crystal, system, method, remark, "Rice-Wang change in work of separation per solute atom, solute on the Ru fracture surface (negative if embrittling) [eV]"
oxygen segregated at the Ru(0001)∥Si-terminated 3C-SiC(111) coincidence interface, "interfacial solute density of one atom per 0.76 nm², 4:3 surface cells in coincidence at 30°, SiC side strained by 1.4% and 1.4%", RPBE, "the same calculation in r2SCAN missed its lab check; an idealized interface, with no sites tried inside the SiC", -1.65